Calculated properties

Within DD-PBE0 on HSE06 geometries, a substitutional vanadium impurity at the boron site in c-BN (charge -1, spin 3/2, about C3v symmetry, nucleus: B with 4 N at 1.50 to 1.59 Å, 2.57 Å from the atom with the most spin, mean of 3 alike) is found to have a ¹¹B Fermi contact term A_iso of 3.11 MHz, a ¹¹B anisotropic hyperfine constant b (A∥ = a + 2b) of 1.34 MHz and a spin-up minus spin-down electron count in the atom's Voronoi cell of 0.018 electrons.